ordered Sn0.5GeSi1.5N4 in R3m, neutral vacant N site (Vac_N) (next to 3 Si and 1 Sn), 28-site supercell | DFT-r2SCAN | average outward relaxation of the first-neighbor shell around the defect -0.034 Å | largest displacement magnitude among host-lattice atoms 0.369 Å